Calculated properties

Within PBE, a two-dimensional crystal of BC$_{15}$ (far configuration) (remark: doubtful: it includes the strain energy of another functional's geometry) is found to have a pairwise interaction energy ΔE$_{int}$ (positive = repulsive) of -0.124 eV.
Mo9B5P (space group C2/m) (far pair) was studied in LDA (remark: doubtful: it includes the strain energy of another functional's geometry), where its pairwise interaction energy ΔE$_{int}$ (positive = repulsive) equals -0.098 eV.
Within MACE-MPA-0+D3(BJ) (machine-learned potential), Ga7FeSe8 (space group Cm) (middle pair) is found to have a pairwise interaction energy ΔE$_{int}$ (positive = repulsive) of -0.198 eV.
In8O11N (space group P1) (close pair) was studied in r²SCAN (remark: doubtful: the cells may differ in a second way, such as a distortion that only some of them made, so their differences needn't come from the stated change), where its pairwise interaction energy ΔE$_{int}$ (positive = repulsive) equals 0.103 eV.
Te$_{8}$I (space group P1) (dopant pair: middle) was studied in LDA (remark: doubtful: it includes the strain energy of another functional's geometry), where its pairwise interaction energy ΔE$_{int}$ (positive = repulsive) equals -0.514 eV.
Ca$_{8}$SCl$_{15}$ (space group Cm) (dopants close together) was studied in LDA (remark: doubtful: it includes the strain energy of another functional's geometry), where its pairwise interaction energy ΔE$_{int}$ (positive = repulsive) equals -2.378 eV.
In$_{7}$Sb$_{7}$S$_{7}$P$_{2}$Te$_{12}$ (space group R3) (far configuration) was studied in PBEsol+D3 (remark: doubtful: it includes the strain energy of another functional's geometry), where its pairwise interaction energy ΔE$_{int}$ (positive = repulsive) equals 0.397 eV.
WMoHO$_{5}$ (space group Cm) (dopants close together) was studied in r²SCAN (remark: doubtful: it includes the strain energy of another functional's geometry), where its pairwise interaction energy ΔE$_{int}$ (positive = repulsive) equals 0.139 eV.
Within PBEsol, Si$_{6}$BiGe$_{5}$ (space group P1) (far configuration) (remark: doubtful) is found to have a pairwise interaction energy ΔE$_{int}$ (positive = repulsive) of -0.256 eV.
Within TPSS, AuRu$_{7}$ (space group Pmm2) (far configuration) (remark: doubtful: it includes the strain energy of another functional's geometry) is found to have a pairwise interaction energy ΔE$_{int}$ (positive = repulsive) of 0.252 eV.
W4PS5Se2 (space group Cm) (middle pair) was studied in LDA (remark: doubtful: it includes the strain energy of another functional's geometry), where its pairwise interaction energy ΔE$_{int}$ (positive = repulsive) equals 0.148 eV.
Si$_{7}$P (space group Amm2) (dopant pair: middle) was studied in MACE-MPA-0 (machine-learned potential), where its pairwise interaction energy ΔE$_{int}$ (positive = repulsive) equals 0.093 eV.
In2Ga6Te2SbSe5 (space group Cm) (far pair) was studied in LDA (remark: doubtful: it includes the strain energy of another functional's geometry), where its pairwise interaction energy ΔE$_{int}$ (positive = repulsive) equals 0.458 eV.
Within SevenNet-0 (machine-learned potential), Ga$_{8}$GeAs$_{7}$ (space group Fmm2) (dopants close together) is found to have a pairwise interaction energy ΔE$_{int}$ (positive = repulsive) of 0.014 eV.
Within PW91, Al$_{2}$Ga$_{2}$In$_{2}$Sb$_{5}$As (space group P3m1) (far configuration) (remark: doubtful: it includes the strain energy of another functional's geometry) is found to have a pairwise interaction energy ΔE$_{int}$ (positive = repulsive) of -0.191 eV.
Li5CuNb2S8 (space group P-4m2) (far pair) was studied in r2SCAN+D3(BJ), where its pairwise interaction energy ΔE$_{int}$ (positive = repulsive) equals 0.094 eV.
Within LDA, Li$_{8}$BC$_{7}$ (space group P-1) (dopant pair: middle) (remark: doubtful: it includes the strain energy of another functional's geometry) is found to have a pairwise interaction energy ΔE$_{int}$ (positive = repulsive) of -4.103 eV.
RuIn$_{8}$P$_{6}$As$_{3}$ (space group Cm) (far configuration) was studied in PBEsol (remark: doubtful), where its pairwise interaction energy ΔE$_{int}$ (positive = repulsive) equals -0.151 eV.
Within vdW-DF-C09, AlHf$_{5}$N$_{8}$ (space group Pm) (dopants close together) (remark: doubtful: it includes the strain energy of another functional's geometry) is found to have a pairwise interaction energy ΔE$_{int}$ (positive = repulsive) of 0.271 eV.
Y2TaNbO7N (space group P1) (close pair) was studied in r²SCAN (remark: doubtful: it includes the strain energy of another functional's geometry), where its pairwise interaction energy ΔE$_{int}$ (positive = repulsive) equals -1.523 eV.
Sn2Pt2S2SbSe5 (space group Cm) (far pair) was studied in PET-MAD-S 1.6 (machine-learned potential) (remark: doubtful: it includes the strain energy of another functional's geometry), where its pairwise interaction energy ΔE$_{int}$ (positive = repulsive) equals 0.708 eV.
Within PBE+D3(BJ), Si$_{4}$O$_{7}$N (space group P1) (dopants close together) (remark: doubtful: it includes the strain energy of another functional's geometry) is found to have a pairwise interaction energy ΔE$_{int}$ (positive = repulsive) of 0.000 eV.
Ge$_{3}$Si$_{12}$P (space group P1) (dopants close together) was studied in LDA (remark: doubtful: it includes the strain energy of another functional's geometry), where its pairwise interaction energy ΔE$_{int}$ (positive = repulsive) equals 0.464 eV.
Si$_{6}$CN$_{7}$ (space group P-3) (far configuration) was studied in PBEsol, where its pairwise interaction energy ΔE$_{int}$ (positive = repulsive) equals -0.127 eV.